Calculated properties

According to TASK, Mg_In (site 1 of 2) in rhombohedral RbAcIn2Br6 (space group R3) (substitution level 1/6) has a total magnetic moment per cell of 1 Bohr magnetons and a maximum spin magnetic moment on a single atom of 0.196 Bohr magnetons.